crystal	space group	case	method	remark	result
alpha-quartz O₂Si	-	substitutional Hg on the Si site, charge -1, spin 1/2, about C2 symmetry, nucleus: Si with 4 O at 1.58 to 1.64 Å, 3.38 Å from the atom with the most spin, mean of 2 alike	PBEsol on HSE06 geometries	the isotropic part lacks core polarization	isotropic hyperfine constant a(²⁹Si) 5.49 MHz; ²⁹Si anisotropic hyperfine parameter b (with A∥ = a + 2b) -1.23 MHz
clean β-Si₃N₄(101̄0) slab	-	Hf atom (bonded to 4 Cl, and to 2 N of the surface) of intact adsorbed HfCl4, surface coverage 0.76 nm⁻²	r²SCAN ΔSCF on r²SCAN+rVV10 geometries	its lab check passed, but had no case like this; partly dissociated, with a bond stretched by over 18%; its calibration, in a metal, may not carry over; at best metastable, as a reacted form is lower; less sure, as electrons probably drifted into a level that the hole pulls down; less sure for a transition metal in a compound	EB(Hf 4f7/2) (adsorbate-free surface E_vac = 0, calibrated to one experimental line) 24.10 eV
amorphous InZnO_x (In/Zn = 1/2)	-	Zn atom (bonded to 4 O; 3.51 Å from the defect) at interstitial H (charge +1; as a hydroxyl; nearest metals Zn at 2.3 Å, Zn at 2.5 Å, Zn at 2.5 Å, In at 2.6 Å and Zn at 2.7 Å)	LAK on r²SCAN geometries	such values missed their lab check; a learned potential made the glass	⁶⁷Zn quadrupolar coupling constant C_Q 17.9 MHz
clean Si(100) p(2×2) with buckled dimers	-	reaction Zr(NEtMe)4 → Zr(NEtMe)3* + NEtMe* (dissociative adsorption), 1.18 nm² surface cell	r²SCAN+rVV10	crowded by its periodic images; the saddle covers only a later part of the step	ΔZPE (adsorbed reactants → transition state) 0.00 eV; ΔZPE (separated reactants → transition state) 0.05 eV
monoclinic HfO₂	-	substitutional Nb on the Hf site complexed with substitutional N on the O site, charge +1, spin 1/2, on the O site with 3 Hf at a mean 2.08 Å, about C1 symmetry, nucleus: N with 1 Nb at 2.01 Å and 2 Hf at 2.17 to 2.23 Å, part of the defect and with the most spin	hybrid DFT (HSE06)	this charge is never the stable one	isotropic ¹⁴N hfcc 19.0 MHz; ¹⁴N anisotropic hyperfine constant b (A∥ = a + 2b) 36.1 MHz; ¹⁴N quadrupole coupling constant e²qQ/h 6.09 MHz; asymmetry of the EFG tensor 0.20; net spin within the atom's Voronoi cell 0.834 electrons; l = 0 projected spin population in the atom's PAW sphere 0.017 electrons
wurtzite AlN	P63mc	interstitial N next to interstitial N, charge -1, spin 1/2, about C1 symmetry, nucleus: N with 1 N at 1.33 Å and 3 Al at 1.90 to 2.04 Å, part of the defect and with the most spin	r²SCAN on HSE06 geometries	-	¹⁴N quadrupole coupling constant e²qQ/h -5.29 MHz; net spin within the atom's Voronoi cell 0.462 electrons
thermal ALD of MoSi2 on Mo/Si-terminated tetragonal MoSi2(110) from Mo((CH3)3CN)2(N(CH3)2)2, then SiH4	-	doses: 10 Pa for 2 s then 100 Pa for 10 s, with 5 s purges	a mean-field microkinetic model on r²SCAN+rVV10//rev-vdW-DF2 (worse than guessing on published processes)	this model missed its lab check; growth from the precursor alone may be false; the model has no sink for the precursor's carbon, so any that stays limits growth; saturation is unsure, as dense layers rebuild the surface; no growth of MoSi2, with solid Si3N4 favoured; that may be false, as this functional puts deposition too far uphill	net GPC (Mo, 400 °C) 0.00 atoms/nm²; net GPC (Si, 400 °C) 0.00 atoms/nm²
NH₂ on PF₃/Ru(0001) at a precoverage of 2.9 PF₃/nm²	-	1.02 nm² surface supercell	r²SCAN+rVV10//rev-vdW-DF2	the same calculation in rev-vdW-DF2 missed its lab check on clean surfaces	formation energy relative to NH₃(g) and H₂(g) -0.87 eV; adsorption energy penalty vs. the clean surface (positive = weaker binding) -0.06 eV
zinc blende AlN with Li on 8.33% of the cation sites and Ta on 8.33% of the cation sites	-	stress-free, one quasi-random Al40Li4Ta4N48 cell	DFT-PBEsol	not checked against measurements	a-axis lattice constant 4.427 Å
CdTe	-	missing Te atom, lowest-energy configuration for each charge state	hybrid DFT (HSE06)	not checked against measurements	charge-state +2 relaxation volume, Fermi level pinned to the valence band edge 38.1 Å3; relaxation volume in charge state +2 with the Fermi level at the conduction band minimum 65.6 Å3; biaxial strain coefficient of the formation energy ((001) plane, tensile strain positive) in charge state +2, Fermi energy at the valence-band maximum -66 meV/%; dE_f/dε (uniaxial stress ∥ [110], tensile ε > 0, q = +2, EF = E_VBM) -33 meV/%
CaF₂ (111)	-	reaction CaBr* + F* + SiBr4(g) → CaBr2* + SiFBr3(g) at a top Ca atom (originally bonded to 7 F), surface unit cell of 1.52 nm²	rev-vdW-DF2//r²SCAN+rVV10	not checked against measurements; a state may be metastable	ΔE of ligand uptake -0.51 eV
ZrF₄(1̄11) in the β phase	-	ligand transfer F* + In(CH3)3 → CH3* + InF(CH3)2, which hands CH3 to a top Zr atom (originally bonded to 6 F), surface unit cell of 1.80 nm²	r²SCAN+rVV10	-	zero-point contribution to the reaction energy with reactants and products both at infinite separation -0.04 eV